Simulation summary

formula	case	functional	remark	transition level above valence band of 4H-SiC (+2/+1) [eV]	transition level above valence band of 4H-SiC (+1/0) [eV]	transition level above valence band of 4H-SiC (0/-1) [eV]	transition level above valence band of 4H-SiC (-1/-2) [eV]
C vacancy near the SiO2/4H-SiC interface, with SiO2 on both polar faces	6.4 Å into the 4H-SiC from interface 1, the Si face, (0001), of 4H-SiC against SiO2, at a site bonded to 4 Si	r²SCAN	one site in one model; the same calculation in HSE06 missed its lab check	1.12	1.34	2.22	2.35